Simulation summary

Q: What does PBEsol give for VNi5Cu2 [I4/mmm]?
A: The cell volume per atom is 10.8 Å3/atom.

Q: What does PET-MAD-S 1.6 (machine-learned potential) give for Sc5Si4 [C2/m]?
A: The E_f is -0.79 eV/atom.

Task: estimate the r2SCAN result for Sc4ZrAg [P4/mmm] (+0.8% (001) biaxial strain).
Answer: relative change in the (001) interplanar spacing -0.930 %

Task: estimate the r2SCAN result for Ti2NbCo6Ni3 [R3m] (+1% (11-20) biaxial strain).
Answer: density of states within about 0.4 eV of the Fermi energy 0.958 states/eV per atom, E_strain 3.139 meV/atom and mean biaxial stress (tension positive) 4.291 GPa

Q: What does r2SCAN give for TiSTe [Aem2] (remark: doubtful: it includes the strain energy of another functional's geometry)?
A: The E_f is -1.17 eV/atom.

Q: What does mBEEF give for PtAu [Cmmm]?
A: The E_f is 0.05 eV/atom.

Q: What does LDA give for Ni4AgPdSn8 [C2/m]?
A: The computed band gap is 0.00 eV.

Task: estimate the PET-OMat-S (machine-learned potential) result for Co5Al [P-62m] (-2% (0001) biaxial strain).
Answer: cell volume per atom 10.8 Å3/atom

Q: What does PBEsol give for ScAl6GaN8 [P3m1]?
A: The computed min. direct gap is 3.025 eV.

Q: What does PET-OMat-S (machine-learned potential) give for MnNi5Ga6 [Immm] (remark: not the ground state)?
A: The E_f is -0.30 eV/atom.

Q: What does BEEF-vdW give for GeRhF6 [R-3]?
A: The density of states within about 0.2 eV of the Fermi energy is 0.467 states/eV per atom, the spin polarization ratio near the Fermi energy is 100 % and the largest atomic spin magnetic moment is 0.834 Bohr magnetons.

Task: estimate the r²SCAN+D3(BJ) result for CClN [I4mm].
Answer: E_f 0.31 eV/atom